Compound; Case; Method; Remark; Result
In2O3 with an amorphous structure; "O atom (bonded to 4 In; to 3 In without the defect; 3.40 Å from the defect) at an O vacancy holding one H (charge -1; as H on metal; the missing O was bonded to 3 In; nearest metals In at 1.8 Å, In at 1.9 Å, In at 2.2 Å, In at 3.5 Å and In at 3.5 Å)"; r²SCAN; "such values missed their lab check; a learned potential made the glass; it may ionize in a larger cell; metals trap two of the electrons, and in HSE06 such forms are almost never as stable as charge +1"; "C_Q(¹⁷O) -2.76 MHz; quadrupolar asymmetry parameter ηQ 0.85"
amorphous InGaO_x (In/Ga = 1/5); "O atom (bonded to 3 Ga; 2.77 Å from the defect) at an O vacancy (charge 0; the missing O was bonded to 3 Ga; nearest metals Ga at 1.4 Å, Ga at 1.5 Å, Ga at 2.3 Å, Ga at 2.7 Å and Ga at 3.4 Å)"; HSE06 on r2SCAN geometries; "such values missed their lab check; a learned potential made the glass; includes a lasting rearrangement of the glass"; C_Q(¹⁷O) 6.58 MHz